Calculated properties

compound, case, theory, QTAIM (Bader) charge of the reacting Ga atom at the transition state [e], QTAIM (Bader) charge of the reacting C atom at the transition state [e]
clean InN(0001)-(2×2) surface with In adatoms, "reaction Ga(C2H5)3(g) → Ga(C2H5)2* + C2H5* (dissociative adsorption; Ga(C2H5)2 goes to the In adatom and C2H5 to the In rest atom) at an adatom and the nearest rest atom (bare In and bare In), 1.30 nm² cell", r2SCAN+rVV10, 0.86, -0.51